Within hybrid DFT (HSE06), monoclinic Be₂PH (Pm) is found to have a computed Eg^dir of 3.08 eV, a mass per unit volume of 1.89 g/cm3 and an energy relative to competing phases of 11 meV/atom.